First-principles data

At the r²SCAN level, In$_3$Al$_2$AsSb$_4$ (space group #160) (ε$_{biax}$ = -2% in the (10-10) plane) shows a cell volume per atom of 30.7 Å³/atom.